r2SCAN run on Sn7Ge2Si7 [P3m1], at 4 GPa finished: volume = 25.0 Å³/atom
r2SCAN run on beta-Zr₂N₂S, +3% uniaxial strain parallel to [11̄00] finished: lowest optical phonon at the zone centre (negative if imaginary) = 64.37 cm⁻¹, mean electronic relative permittivity = 8.562, long-wavelength refractive index (mean over directions) = 2.926
r2SCAN run on orthorhombic TaV [No. 65] finished: calculated band gap = 0.00 eV
optB88-vdW run on orthorhombic TiMo₂ReS₈ [No. 44] finished: calculated band gap = 0.00 eV